DFT results

one adsorbed Y atom on an Ir(100) substrate by RPBE (remark: the same calculation in r2SCAN+rVV10 missed its lab check on metal adatoms) => adatom adsorption energy, E_ads = E(slab+atom) − E(slab) − E(atom) -6.743 eV
pristine monoclinic HfO2(-111), surface Hf atom (bonded to 6 O, and to O of the adsorbate; 1.3 Å below the adsorbate-free surface's top heavy atom) beside reacted SiMe3(OH) (split into C3H9OSi (on Hf) and H (on O)), surface coverage 0.76 nm⁻² by r2SCAN+rVV10 (remark: other products may be lower) => smallest bonded Hf–O distance 2.08 Å, Hf-O bond length (max) 2.31 Å, bond length between surface Hf and adsorbate O 1.99 Å
[WO2Cl2(H2O)2]/[WOCl2(OH)2(H2O)]⁻ couple in aqueous solution by LC-ωPBE-D3(BJ)/SMD//B3LYP-D4 with no outer waters and a literature proton hydration energy (remark: the same calculation in ωB97M-V/SMD missed its lab check; the method's mean absolute error on like measurements is 0.44 V) => standard-state reduction potential referenced to SHE 0.09 V
bare a-Al2O3, O atom (bonded to C, and to Al of the surface) of intact adsorbed acetylacetone (enol), surface coverage 0.90 nm⁻² by r2SCAN ΔSCF on r2SCAN+rVV10 geometries (remark: not checked against measurements; one small patch, and a learned potential made the glass; at best metastable, as a reacted form is lower) => O 1s binding energy minus that of O bonded to C in gaseous acetylacetone 0.21 eV, initial-state part of the O 1s shift (relative to O bonded to C in gaseous Hacac) 0.68 eV, final-state part of the O 1s core-level shift relative to O bonded to C in gas-phase Hacac -0.47 eV
Si2H6 adsorbed on F-precovered (15.7 nm⁻²) Si-terminated TaSi2(10-12), A = 1.53 nm² by rev-vdW-DF2 (remark: this method missed its lab check on clean surfaces; the surface itself rearranges; the layer rearranges into a lower form than its reference; it may split as it lands; the layer has a lower arrangement that the search missed; the search may have missed a lower arrangement of the layer; may include a further rebuilding of the surface) => E_ads (negative if bound) -0.42 eV
non-crystalline In-Ga oxide of metal composition In:Ga = 1:1, O atom (bonded to 3 In; 3.19 Å from the defect) at an O vacancy with one H 2.6 Å away (charge -1; as H on metal; the missing O was bonded to 2 In and 1 Ga; the metals nearest to the vacant site are Ga at 1.6 Å, In at 1.9 Å, In at 2.0 Å, Ga at 3.6 Å and In at 3.7 Å) by HSE06 on r2SCAN geometries (remark: such values missed their lab check; a learned potential made the glass; metals trap two of the electrons, and in HSE06 such forms are almost never as stable as charge +1) => oxygen-17 quadrupolar coupling C_Q 6.38 MHz
bare AlN(10-10) surface, O atom (in C12H10Co2O6; bonded to C; 4.1 Å above the adsorbate-free surface's top heavy atom) of reacted dicobalt hexacarbonyl tert-butylacetylene (rearranged), surface coverage 0.59 nm⁻² by HSE06 ΔSCF on r2SCAN+rVV10 geometries (remark: not checked against measurements; other products may be lower; less sure, as electrons probably drifted into a level that the hole pulls down) => core-level O 1s binding-energy shift (relative to O bonded to C in gaseous CCTBA) -0.31 eV
4H-SiC [P63mc], F on C's site next to Mg on Si's site, 4H polytype, charge 0, spin 1/2, on the hexagonal site of C and the quasi-cubic site of Si, about C1 symmetry, nucleus: Si with 4 C at 1.87 to 1.89 Å, 2.92 Å from the atom with the most spin by HSE06 (remark: this charge is never the stable one; the isotropic part lacks core polarization) => ²⁹Si A-tensor principal component of least magnitude -26.2 MHz, ²⁹Si hyperfine parameter A2 (principal values ordered by magnitude) -27.3 MHz, largest-magnitude principal value of the ²⁹Si hyperfine tensor -34.3 MHz
planar-constrained hexagonal h-ZnO with 8.33% of the cations replaced by Ca, epitaxially strained to the (0001) plane of the wurtzite phase at +1% biaxial strain, single Zn44Ca4O48 SQS by LDA (remark: not checked against measurements) => cell length a 3.263 Å, cell length c 4.742 Å
In-Ga-Zn oxide (amorphous, 3:2:1 metal atomic ratio), O atom (bonded to 2 In, 1 Ga and 1 Zn; 3.89 Å from the defect) at interstitial H (charge -1; as a hydroxyl; nearest metals Ga at 2.3 Å, Ga at 2.5 Å, In at 2.6 Å, In at 3.1 Å and In at 3.2 Å) by LAK on r2SCAN geometries (remark: such values missed their lab check; a learned potential made the glass; metals trap two of the electrons, and in HSE06 such forms are almost never as stable as charge +1; includes a lasting rearrangement of the glass) => oxygen-17 quadrupolar coupling C_Q -3.24 MHz
reaction Cu(P(CH3)3)(acac)* → Cu(acac)* + P(CH3)3* on Al-terminated θ-CuAl2(001) precovered with 5.5 C2H5 per nm², 1.83 nm² cell, acac: acetylacetonate by rev-vdW-DF2 (remark: this method missed its lab check on clean surfaces' barriers; the surface itself rearranges; the layer rearranges into a higher form than its reference, and a lower one may exist; a lower path, on which other bonds change too, may exist; any barrier to entering the layer is left out) => Ea,app (from the gas-phase reactant) -0.11 eV
Os (osmium) [P63/mmc, No. 194], Ta_Os at the (0001) I2 stacking fault by RPBE on r2SCAN geometries (remark: not checked against measurements) => segregation energy at the site closest to the fault plane (negative = bound) -0.295 eV